decomposition of SiH2I2* to SiH2I* + I* on Ni/Si-terminated NiSi(111) preloaded with 5.2 I/nm², periodic surface cell of 1.16 square nanometres by rev-vdW-DF2 (remark: not checked against measurements; it may split as it lands; the layer rearranges into a higher form than its reference, and a lower one may exist; an adsorbed state may be short-lived) => reaction energy (each species adsorbed separately) 0.23 eV
dissociation of adsorbed H2 into 2 adsorbed H on Ru(10-15) precovered with 1.8 2,4-dimethylpentadienyl per nm², 1.69 nm² cell, dmpd: 2,4-dimethylpentadienyl by optB88-vdW//rev-vdW-DF2 (remark: not checked against measurements; an adsorbed state may be short-lived; it may split as it lands) => reaction energy (each species adsorbed separately) -0.86 eV
amorphous SiO2 with 4.1 OH/nm², reaction O-H* + O-SiHMe2* → (O)2SiMe2* + H2 (later ligand exchange; following O-H* + SiH2Me2 → O-SiHMe2* + H2; the grafted Si is bonded to one O of the surface), 1.45 nm² simulation cell by r2SCAN+rVV10 (remark: not checked against measurements; one patch of a glass that a learned potential made) => reaction energy (to the separated products) -0.62 eV, reaction energy (to the adsorbed products, before desorption) -0.68 eV, desorption energy of the gaseous product 0.05 eV
WO3 in the amorphous state, reaction W-O + HCl → W-Cl + H-O of one molecule with one W-O bond, at one 1.7 Å bond picked for a low transition state, with the attacked W bonded to 4 O, and the leaving O to 1 W by PBE0-D3(BJ) on r2SCAN+rVV10 geometries (remark: the same calculation in r2SCAN+rVV10 missed its lab check on reaction energies; a learned potential made the glass; other bonds change too; its cells are open ones, with large voids; the search is unsure in glasses with a metal; the molecule splits at another bond first; the attacked bond doesn't fully break) => reaction energy (from the free gas and the empty glass, negative if favourable) -1.19 eV
amorphous Si3N4 with 4.3 F and 4.3 NH per nm², etch step (*N)SiF3 + Cl(g) → *N• + SiClF3(g) (Cl• breaking the last Si-N back bond, from the Si side; once the site has reacted with 2 HF), at a site where one Si atom starts bonded to F at 1.57, F at 1.58, F at 1.58, N at 1.67 Å, 1.16 nm² cell by HSE06-D3(BJ)//r2SCAN+rVV10 (remark: not checked against measurements; its edge-sharing tetrahedra may be unusually reactive; one patch of a glass that a learned potential made; one site of one small amorphous model; the product is barely a minimum; the surface is metastable, as it has a lower form; without the halogen atom's spin-orbit coupling) => reaction energy (from the separated reactants to the adsorbed products, before desorption) 0.12 eV
amorphous Si40C44H60 (SiC:H, [H] = 42 at.%), reaction Si-CH3 + CH3OH → Si-OCH3 + CH4 of one molecule with one Si-CH3 bond, one Si–C bond (1.85 Å, chosen for a low saddle-point energy), Si under attack 4-fold coordinated by C, leaving C shared by 3 H and 1 Si at 105°, 111° and 116° to the bond by PBE0-D3(BJ) on r2SCAN+rVV10 geometries (remark: the same calculation in r2SCAN+rVV10 missed its lab check on reaction energies; the glass is a bond-switching model) => reaction energy (from the free gas and the empty glass, with the by-product removed to the gas, negative if favourable) -1.17 eV
hydroxylated α-Al2O3(0001) with 15.3 bridging OH/nm², reaction O-H* + O-SiH2Cl* → (O)2SiH2* + HCl (later ligand exchange; following O-H* + SiH2Cl2 → O-SiH2Cl* + HCl; the grafted Si is bonded to one O of the surface), 1.37 nm² simulation cell by ωB97M-V//r2SCAN+rVV10 (remark: not checked against measurements) => reaction energy (to the separated products, at the best site found) 0.71 eV
the reaction Si3H8* + I* → SiH3SiH2SiH2* + HI* on Si-terminated HfSi(210) (axes b < c < a) by optB88-vdW//rev-vdW-DF2 (remark: not checked against measurements; an adsorbate has partly split) => reaction energy (each species adsorbed separately) 1.07 eV